Compound; Space group; Functional; Result
orthorhombic ScIrAl; Pnma; r2SCAN; net magnetization 0.00 Bohr magnetons per atom
CuPt-ordered InGaP2; R3m; a fit to the RPA's screening (on r2SCAN's bands); screening parameter μ 1.22 Å⁻¹